a Si dangling bond (backed by three C) near the interface of SiO2 on the polar faces of 4H-SiC (0.8 Å into the 4H-SiC from interface 1, the Si face, (0001), of 4H-SiC against SiO2, total charge 0, reaction: Si• + NH3 → Si-NH2 + H) was studied in LC-ωPBE (remark: one path at one site in one model; an end point may not be fully relaxed; more than one step, with one saddle converged; not checked against measurements), where its ETS − E(DB⁰) − E(NH3, gas) equals 2.64 eV.
A Si dangling bond (backed by two Si and one Ge, a centre of the Pb family) near the interface of SiO2 on Si0.75Ge0.25(001) with the in-plane lattice parameter of the Si0.75Ge0.25 fixed to that of Si (0.9 Å into the Si0.75Ge0.25 from interface 1, total charge 0, reaction: Si• + NH3 → Si-NH2 + H) was studied in r²SCAN+rVV10 (remark: one path at one site in one model; the bonds that change differ from those named; the released atom ends up bonded, not free; may include a change elsewhere in the stack; not checked against measurements), where its ETS − E(DB⁰) − E(NH3, gas) equals 0.38 eV.
Si dangling-bond defect of the Si_2O≡Si type near the interface of SiO2 on Si(001) (1.2 Å into the Si from interface 1, total charge 0, reaction: Si• + NH3 → Si-NH2 + H) was studied in HSE06 hybrid DFT (remark: one path at one site in one model; the released atom ends up bonded, not free; an end point may not be fully relaxed; more than one step, with one saddle converged; not checked against measurements), where its ETS − E(DB⁰) − E(NH3, gas) equals 0.51 eV.
Within r2SCAN meta-GGA, Si dangling-bond defect of the Si_2O≡Si type near the interface of HfO2 on Si(001) (0.6 Å into the Si from interface 2, the lower (001) face of Si against HfO2, total charge 0, reaction: Si• + NH3 → Si-NH2 + H) (remark: one path at one site in one model; the bonds that change differ from those named; the released atom ends up bonded, not free; not checked against measurements) is found to have an ETS − E(DB⁰) − E(NH3, gas) of 0.21 eV and a relative energy of the final state (zero: separated neutral dangling bond and NH3 gas molecule) of -0.33 eV.
A Si dangling bond (backed by three Si, a centre of the Pb family) near the interface of Si(001)/Si2N2O system (0.8 Å into the Si from interface 1, total charge 0, reaction: Si• + NH3 → Si-NH2 + H) was studied in r2SCAN meta-GGA (remark: one path at one site in one model; the released atom ends up bonded, not free; the bonds that change differ from those named; not checked against measurements), where its ETS − E(DB⁰) − E(NH3, gas) equals 1.33 eV.
Si dangling-bond defect of the Si_2O≡Si type near the interface of Al2O3 on Si(001) (0.6 Å into the Si from interface 1, the upper (001) face of Si against Al2O3, total charge 0, reaction: Si• + NH3 → Si-NH2 + H) was studied in r2SCAN meta-GGA (remark: one path at one site in one model; the bonds that change differ from those named; the released atom ends up bonded, not free; not checked against measurements), where its ETS − E(DB⁰) − E(NH3, gas) equals 0.47 eV and its relative energy of the final state (zero: separated neutral dangling bond and NH3 gas molecule) equals 0.20 eV.
a Ge dangling bond (backed by three O) near the interface of GeO2 on Ge(001) (3.7 Å into the amorphous GeO2 from interface 2, total charge 0, reaction: Ge• + NH3 → Ge-NH2 + H) was studied in r2SCAN meta-GGA (remark: one path at one site in one model; the bonds that change differ from those named; an end point may not be fully relaxed; not checked against measurements), where its ETS − E(DB⁰) − E(NH3, gas) equals 1.18 eV.
Within LC-ωPBE, a Ga dangling bond (backed by two As and one O) near the interface of Al2O3 on Ga-terminated GaAs(001) (0.5 Å into the GaAs from interface 2, the lower cation-terminated (001) face of GaAs against Al2O3, total charge 0, reaction: Ga• + NH3 → Ga-NH2 + H) (remark: one path at one site in one model; the released atom ends up bonded, not free; not checked against measurements) is found to have an ETS − E(DB⁰) − E(NH3, gas) of 1.03 eV and a relative energy of the final state (zero: separated neutral dangling bond and NH3 gas molecule) of 0.38 eV.